Simulation summary

r2SCAN meta-GGA gives CoNi2Pt2Pd in I-4m2 an average DOS within approximately ±0.4 eV of the Fermi level of 0.995 states/eV per atom, a spin polarization around the Fermi energy of -60.71 % and a highest spin moment of any atom of 2.163 Bohr magnetons.

r2SCAN meta-GGA gives a Cu substitutional on Pd (CuPd) in Nb2Pd in P4/nmm (1 in 8) an average DOS within approximately ±0.4 eV of the Fermi level of 0.796 states/eV per atom.